Computed values

With PBEsol, we obtain for orthorhombic Cd3Se2Te(010) [#43] (13.2 Å film) an electron affinity of 4.4 eV.
With r2SCAN+SOC, we obtain for the (100) surface of MgTl2SiTe4 [I-42m] (12.5 Å film) an electron affinity of 4.7 eV.